Calculated properties

C14H20O5 in P21 by HSE -> computed band-gap energy 5.43 eV
C11H6ClMnO4S in No. 2 by HSE -> computed band-gap energy 3.74 eV
Cs2RuCl6 in No. 225 by HSE -> computed band-gap energy 1.74 eV
IrCu in P4/nmm by HSE -> computed band-gap energy 0.00 eV